DFT results

PBEsol+D3(BJ) predicts that a neutral Te vacancy (site 3 of 4) in Cd₅HgTe₆ (space group R3) (24-atom simulation cell, with respect to the elemental phases) (remark: doubtful: it includes the strain energy of another functional's geometry) has an E_f of 2.53 eV.
DFT-HSE06 predicts that SrPb2Se3 (space group C2/m) has a volume per atom of 30.0 Å³/atom.
DD-r2SCANH gives Cs₃CuF₆ (space group P1̄) (remark: doubtful) a calculated max. energy gap near E_F of 6.833 eV.
DFT-PBEsol predicts that a (101̄0) thin film of YbAuSb (≈8 Å thick, Au → Cu substitution at the outermost Au sites) (remark: doubtful: the average over energy may be far from the value at the Fermi level itself, and can even change the other way) has a density of states within about 0.2 eV of the Fermi energy of 2.673 states/eV per atom.
DFT-r2SCAN predicts that Au₃GaSn (space group P2₁/m) has a volume per atom of 20.3 Å³/atom.
PBEsol+D3(BJ) predicts that SrGaBi (space group Pnma) (remark: doubtful: it includes the strain energy of another functional's geometry) has an E_f of -0.54 eV per atom.
DFT-r2SCAN predicts that a (001) slab of LiCdBO₃ (space group P1̄) (5.5 Å thick) has a conduction band minimum below the vacuum level of 2.82 eV.
revTPSS gives substitutional Hg on the Ga site (site 1 of 2) in Cs₃GaP₂ (space group P2₁/c) (on 1 of 8 sublattice sites) (remark: doubtful: it includes the strain energy of another functional's geometry) a ΔE_sub of 1.38 eV.
DFT-r2SCAN gives a (110) slab of FeNi₅ (space group P4/mmm) (6.9 Å thick) a mean nearest-neighbour distance of 2.413 angstrom, a separation of the film's two opposite outermost atomic planes of 5.501 angstrom and a shortest interatomic distance of 2.395 angstrom.
r2SCAN+SOC gives Ba2IrAgN (space group P4/mmm) a density of states within about 0.4 eV of the Fermi energy of 0.375 states/eV per atom.
DFT-r2SCAN predicts that substitutional Cd on the Pd site (site 1 of 6) in Co₄Pd₃ (space group P3m1) (with 5.56% cadmium) has a density of states within about 0.4 eV of the Fermi energy of 0.832 states/eV per atom, a spin polarization around the Fermi energy of -66.93 %, a total magnetization of the cell of 50.99 μB and a maximum site-projected spin moment of 2.168 μB.
DFT-PBEsol gives AgCuF6 (space group R-3) an elastic stiffness constant C44 of 33.47 GPa, a maximum site-projected spin moment of 0.613 μB, a ν_H of 0.149, an aggregate compressional wave velocity V_P of 3.543 km s⁻¹, a polycrystalline transverse sound velocity of 2.275 km s⁻¹ and an elastic Debye temperature θ_D of 313.0 K.
optB86b-vdW gives substitutional In on the Ru site in RuB (space group P6̄m2) (on 1 of 18 sublattice sites) a density of states within about 0.4 eV of the Fermi energy of 0.340 states/eV per atom.
DFT-PBEsol gives a (010) slab of Mg₂ScSn₃ (space group Cmmm) (7.1 Å thick) a calculated bandgap of 0.00 eV.
DFT-PBEsol gives LaZnAl (space group Pnma) a density of states within about 0.4 eV of the Fermi energy of 0.584 states/eV per atom.
DFT-r2SCAN predicts that substitutional Zn on the Sb site in a sheet of SbBO₃ (on 1 of 6 sublattice sites) (remark: doubtful) has a conduction band minimum below the vacuum level of 6.07 eV.
OFR2 gives TaNbWMo (space group Cmm2) a density of states within about 0.4 eV of the Fermi energy of 0.712 states/eV per atom.
PET-MAD-S 1.6 (machine-learned potential) gives La2AlSi (space group P21/m) a compression modulus of 50 GPa.
DFT-PBEsol predicts that substitutional Hf on the Ta site in TaNbSi₃C₅ (space group P3m1) (on 1 of 4 sublattice sites) has a density of states within about 0.4 eV of the Fermi energy of 0.323 states/eV per atom.
WC gives F substituting for O (2-fold site) in CdPtRh2O6 (space group Cmmm) (1 in 24) a density of states within about 0.4 eV of the Fermi energy of 0.621 states/eV per atom.
DFT-HSE06 gives the (11-20) surface of InVSe2 (space group P-6m2) (6.6 Å film) a calculated bandgap of 0.00 eV.
DFT-PBEsol predicts that substitutional Au on the Pt site in Ba₂PtZn₂ (space group C2/m) (on 1 of 6 sublattice sites) has a density of states within about 0.4 eV of the Fermi energy of 0.641 states/eV per atom.
DFT-r2SCAN gives a (112̄0) slab of NiAgCu₂ (space group R3̄m) (3.9 Å thick) a net spin moment of 0.15 μB per atom.
MS-B86bl gives a neutral Sn vacancy in MgTl₂SnTe₄ (space group I4̄2m) (32-atom simulation cell, with respect to the elemental phases) (remark: doubtful: it includes the strain energy of another functional's geometry) an E_f of 1.96 eV.
DFT-HSE06 gives YGa₄ScN₆ (space group C2/m) a volume per atom of 10.6 Å³/atom.
PBEsol+SOC gives FrCuCl₃ (space group C2/c) a maximum site-projected spin moment of 0.497 μB and a magnitude of the largest atomic orbital magnetic moment of 0.048 μB.
BEEF-vdW predicts that a (100) slab of Rh₅Pt₂ (space group I4/mmm) (6.7 Å thick) (remark: doubtful: it includes the strain energy of another functional's geometry) has a surface energy of 2.19 J/m^2.
DFT-PBEsol predicts that the (100) surface of K2CdSiTe4 (space group I-42m) (12.7 Å film) has a surface energy of 0.21 J/m^2.
r2SCAN+rVV10 gives a (110) slab of MnRuIrGe (space group F4̄3m) (8.5 Å thick) a work function of 4.81 eV.
DFT-r2SCAN gives a (112̄0) thin film of Pt₂Ag (t_film ≈ 12 Å, surface ∥ parent {110}_cubic) a density of states within about 0.2 eV of the Fermi energy of 1.071 states/eV per atom.
DFT-r2SCAN gives Hf4MoC3N2 (space group R-3m) a density of states within about 0.4 eV of the Fermi energy of 0.237 states/eV per atom.
DFT (LDA) gives a (010) slab of ZrNbNiP (space group P2₁/m) (8.9 Å thick) a density of states within about 0.2 eV of the Fermi energy of 1.011 states/eV per atom.